DFT results

* a single Pd adatom at a close-packed step of Al(100): transition-state theory on r2SCAN+rVV10 (remark: this method missed its lab check on barriers) rate constant k(25 °C) per path for terrace hops 9.1e-08 s⁻¹, rate constant k(100 °C) per path for terrace hops 0.00077 s⁻¹, rate constant k(250 °C) per path for terrace hops 23 s⁻¹, rate constant k(400 °C) per path for terrace hops 7000 s⁻¹
* single adatom of Sn at a step of type A (square microfacet) on Os(0001): transition-state theory on PBEsol with r2SCAN+rVV10's prefactor (remark: the same calculation in r2SCAN+rVV10 missed its lab check on barriers) rate constant k(25 °C) per path for terrace hops 1.5e+10 s⁻¹, rate constant k(100 °C) per path for terrace hops 3.7e+10 s⁻¹
* lone Mg adatom at a step of Rh(100) whose edge runs along a close-packed row: transition-state theory on PBEsol (remark: the same calculation in r2SCAN+rVV10 missed its lab check on barriers) rate constant k(25 °C) per path for terrace hops 5300 s⁻¹, rate constant k(100 °C) per path for terrace hops 330000 s⁻¹, rate constant k(250 °C) per path for terrace hops 3.8e+07 s⁻¹, rate constant k(400 °C) per path for terrace hops 5.1e+08 s⁻¹
* a single Co adatom at a close-packed step of Nb(110): transition-state theory on r2SCAN+rVV10 with PBEsol's prefactor (remark: this method missed its lab check on barriers; functionals disagree on its spin; the slab's magnetism may be an artefact) rate constant k(25 °C) per path for terrace hops 5.9e+06 s⁻¹, rate constant k(100 °C) per path for terrace hops 7.7e+07 s⁻¹, rate constant k(250 °C) per path for terrace hops 1.4e+09 s⁻¹, rate constant k(400 °C) per path for terrace hops 7.2e+09 s⁻¹
* a single Mg adatom at an A step (with a square microfacet) of Co(0001): transition-state theory on RPBE (remark: the same calculation in r2SCAN+rVV10 missed its lab check on barriers; only a scale, as the barrier is under 3 kT) rate constant k(25 °C) per path for terrace hops 6.3e+11 s⁻¹, rate constant k(100 °C) per path for terrace hops 7.4e+11 s⁻¹, rate constant k(250 °C) per path for terrace hops 8.8e+11 s⁻¹, rate constant k(400 °C) per path for terrace hops 9.7e+11 s⁻¹
* single adatom of Ti at a step of type A (square microfacet) on Pt(111): transition-state theory on PBEsol (remark: the same calculation in r2SCAN+rVV10 missed its lab check on barriers) rate constant k(25 °C) per path for terrace hops 4e+08 s⁻¹, rate constant k(100 °C) per path for terrace hops 2.5e+09 s⁻¹, rate constant k(250 °C) per path for terrace hops 2.1e+10 s⁻¹, rate constant k(400 °C) per path for terrace hops 6.8e+10 s⁻¹
* a single Zn adatom at a B step (with a triangular microfacet) of Cu(111): transition-state theory on PBEsol with r2SCAN+rVV10's prefactor (remark: the same calculation in r2SCAN+rVV10 missed its lab check on barriers; only a scale, as the barrier is under 3 kT) rate constant k(25 °C) per path for terrace hops 2e+11 s⁻¹, rate constant k(100 °C) per path for terrace hops 3.1e+11 s⁻¹, rate constant k(250 °C) per path for terrace hops 4.9e+11 s⁻¹, rate constant k(400 °C) per path for terrace hops 6.4e+11 s⁻¹